Simulation summary

We ran SCAN on Co2Sn3 [P-4c2] (remark: doubtful) and found that its total magnetic moment per atom is 0.4 μB per atom.
We ran r2SCAN+rVV10 on Mn3AlB4 [Pmmm] (+2% biaxial strain in the (001) plane) (remark: doubtful) and found that its strain energy E_s is 6.804 meV atom⁻¹ and its mean in-plane stress σ_∥ (positive = tensile) is 6.108 GPa.